First-principles data

Q: What does r2SCAN+rVV10 give for the polar Pca2₁ phase of Hf0.5Zr0.5O2 with 3.12 cat.% Zn and 3.12 cat.% W (unstressed, disorder represented by a single Hf15Zr15ZnWO64 quasirandom cell)?
A: The W effective coordination number is 6.3, the mean bond length around W is 1.970 Å, the O effective coordination number is 3.3 and the mean bond length around O is 2.125 Å.